Computed values

HSE06 gives Ni₇Pd₂ (P6̄2m, #189) (remark: doubtful: the cell isn't fully relaxed) a density of electronic states g(E) within roughly 0.2 eV on either side of the Fermi level of 0.315 states/eV per atom, a spin polarization P close to the Fermi level of -36.11 % and a maximum atom-resolved spin moment of 1.032 μ_B.

PBEsol predicts that Hf₆MoCu (Pmmm, #47) (in the Ti₆MoCu lattice) has a density of electronic states g(E) within roughly 0.2 eV on either side of the Fermi level of 0.818 states/eV per atom, a Hill shear modulus of 82.72 GPa, a Hill Young's modulus E_H of 223.9 GPa, a Poisson's ratio (Voigt–Reuss–Hill average) of 0.354, a polycrystalline P-wave velocity of 4.721 km/s and a transverse acoustic velocity v_T in polycrystalline form of 2.247 km/s.

vdW-DF2 predicts that ZrInAl₂ (P4/mmm, #123) has a density of electronic states g(E) within roughly 0.2 eV on either side of the Fermi level of 0.563 states/eV per atom, a Hill shear modulus of 27.21 GPa, a Hill Young's modulus E_H of 72.53 GPa, a C11 of 97.76 GPa, a C12 of 74.56 GPa and a C13 of 46.22 GPa.

OFR2 gives Au₅Sn (R32, #155) ((112̄0) plane strained biaxially by -1.5%) a density of electronic states g(E) within roughly 0.2 eV on either side of the Fermi level of 0.289 states/eV per atom.

TPSS gives Nb₂MoSi₂ (P4/mbm, #127) a density of electronic states g(E) within roughly 0.2 eV on either side of the Fermi level of 0.607 states/eV per atom.

r2SCAN gives Hf₃N₂ (R3̄c, #167) a density of electronic states g(E) within roughly 0.2 eV on either side of the Fermi level of 0.353 states/eV per atom.

GAM gives Sc₂FeAl₄Ge₂ (I4/mmm, #139) a density of electronic states g(E) within roughly 0.2 eV on either side of the Fermi level of 0.423 states/eV per atom.

PBEsol gives Pt₂In (P6₃/mmc, #194) (at 10 GPa) a density of electronic states g(E) within roughly 0.2 eV on either side of the Fermi level of 0.289 states/eV per atom.

r2SCAN gives HfMnSe₄ (C2/m, #12) a density of electronic states g(E) within roughly 0.2 eV on either side of the Fermi level of 0.223 states/eV per atom, a spin polarization P close to the Fermi level of 65.77 % and a maximum atom-resolved spin moment of 3.454 μ_B.

LDA predicts that 1T-VS2 (P-3m1) (-0.5% biaxial strain in the (10-10) plane) has a density of electronic states g(E) within roughly 0.2 eV on either side of the Fermi level of 0.723 states/eV per atom and a mean Fermi speed of 3.182 10⁵ m/s.

LDA gives nickeline (NiAs) (P6₃/mmc, #194) a density of electronic states g(E) within roughly 0.2 eV on either side of the Fermi level of 0.551 states/eV per atom and a mean Fermi speed of 5.533 10⁵ m/s.

r2SCAN gives Ba4Zn3Al (Pmm2) (+1.5% shear strain between [100] and [001]) a density of electronic states g(E) within roughly 0.2 eV on either side of the Fermi level of 0.706 states/eV per atom, an elastic strain energy of 0.104 meV/atom and a τ of 0.098 GPa.

r2SCAN predicts that Au₃TaTe₄ (P4̄2m, #111) ((001) plane strained biaxially by +2%) has a density of electronic states g(E) within roughly 0.2 eV on either side of the Fermi level of 0.087 states/eV per atom, an elastic strain energy of 3.024 meV/atom and a mean in-plane stress (negative in compression) of 0.825 GPa.

LDA predicts that Co₃Ni (R3̄m, #166) ((0001) plane strained biaxially by -1.5%) has a density of electronic states g(E) within roughly 0.2 eV on either side of the Fermi level of 1.154 states/eV per atom, a mean Fermi speed of 2.971 10⁵ m/s, a spin polarization P close to the Fermi level of -62.79 % and a maximum atom-resolved spin moment of 1.511 μ_B.

r2SCAN predicts that ZrMnPd6 (P4/mmm) (on the lattice of TaMnPd6) has a density of electronic states g(E) within roughly 0.2 eV on either side of the Fermi level of 0.520 states/eV per atom, a spin polarization P close to the Fermi level of -7.09 %, a Hill shear modulus of 73.67 GPa, a Hill Young's modulus E_H of 196.6 GPa, a C11 of 311.6 GPa and a C12 of 108.5 GPa.

MS2 predicts that CaAu4P2 (Cmmm) has a density of electronic states g(E) within roughly 0.2 eV on either side of the Fermi level of 0.207 states/eV per atom.

HSE06 predicts that VPb2 (P6222) (remark: not the ground state) has a density of electronic states g(E) within roughly 0.2 eV on either side of the Fermi level of 0.415 states/eV per atom, a spin polarization P close to the Fermi level of -1.48 % and a maximum atom-resolved spin moment of 3.272 μ_B.

PBEsol gives LaZnSi₂ (P2₁/m, #11) ([100] axis strained uniaxially by +1.5%) a density of electronic states g(E) within roughly 0.2 eV on either side of the Fermi level of 0.362 states/eV per atom, an elastic strain energy of 1.180 meV/atom and a σ (uniaxial, tension positive) of 1.154 GPa.

PBEsol+SOC gives IrSi₂ (Fm3̄m, #225) (in the CoSi₂ lattice) a density of electronic states g(E) within roughly 0.2 eV on either side of the Fermi level of 0.246 states/eV per atom and a mean Fermi speed of 10.26 10⁵ m/s.

SOGGA11 gives Rh₄CuAl₅ (P4/mmm, #123) (ε_biax = +2.4% in the (001) plane, all other strains zero) (remark: doubtful) a density of electronic states g(E) within roughly 0.2 eV on either side of the Fermi level of 0.345 states/eV per atom.

PBEsol gives YPd6Sb (P4/mmm) a density of electronic states g(E) within roughly 0.2 eV on either side of the Fermi level of 0.363 states/eV per atom.

PBEsol+SOC predicts that ZrPo (P6₃/mmc, #194) (uniaxial [11̄00] strain of +1.5%, laterally clamped) has a density of electronic states g(E) within roughly 0.2 eV on either side of the Fermi level of 0.341 states/eV per atom, an elastic strain energy of 2.091 meV/atom and a σ (uniaxial, tension positive) of 1.768 GPa.

r2SCAN predicts that Ti₃Ta₃C₄ (P3m1, #156) has a density of electronic states g(E) within roughly 0.2 eV on either side of the Fermi level of 0.621 states/eV per atom.

PBEsol predicts that FeRuPt₄Ni₄ (P4mm, #99) has a density of electronic states g(E) within roughly 0.2 eV on either side of the Fermi level of 1.379 states/eV per atom, a spin polarization P close to the Fermi level of -37.39 % and a maximum atom-resolved spin moment of 2.802 μ_B.

HSE06 gives Li7Cu (Pmmm) (remark: doubtful: the k-mesh, or the interpolation on it, may be too coarse) a density of electronic states g(E) within roughly 0.2 eV on either side of the Fermi level of 0.344 states/eV per atom.

r2SCAN gives Tl₂CuCl₂Br₂ (I4/mmm, #139) ((110) plane strained biaxially by +2%) a density of electronic states g(E) within roughly 0.2 eV on either side of the Fermi level of 0.496 states/eV per atom, an elastic strain energy of 3.249 meV/atom and a mean in-plane stress (negative in compression) of 0.972 GPa.

BEEF-vdW gives PtCo5 (P-62m) a density of electronic states g(E) within roughly 0.2 eV on either side of the Fermi level of 0.806 states/eV per atom, a spin polarization P close to the Fermi level of -67.94 %, a maximum atom-resolved spin moment of 1.703 μ_B and an orbital magnetic moment of the most magnetic element of 0.070 μ_B.

BLYP predicts that Hf3Co4Ga (P4/mmm) has a density of electronic states g(E) within roughly 0.2 eV on either side of the Fermi level of 0.802 states/eV per atom, a spin polarization P close to the Fermi level of 1.87 % and a maximum atom-resolved spin moment of 0.446 μ_B.

SCAN gives PbCd2Se2Te (P3m1) (on the lattice of PbMg2Se2Te) a density of electronic states g(E) within roughly 0.2 eV on either side of the Fermi level of 0.061 states/eV per atom.

PBEsol gives Pt₇Ni (Fm3̄m, #225) (uniaxial [111] strain of -3%, laterally clamped) a density of electronic states g(E) within roughly 0.2 eV on either side of the Fermi level of 1.587 states/eV per atom, a spin polarization P close to the Fermi level of -24.80 %, a maximum atom-resolved spin moment of 0.864 μ_B, an elastic strain energy of 17.91 meV/atom and a σ (uniaxial, tension positive) of -14.08 GPa.

PBEsol+SOC predicts that UV2 (P6/mmm) has a density of electronic states g(E) within roughly 0.2 eV on either side of the Fermi level of 2.340 states/eV per atom.

LDA predicts that Li₂IrBr₂Cl₄ (P1̄, #2) has a density of electronic states g(E) within roughly 0.2 eV on either side of the Fermi level of 0.742 states/eV per atom.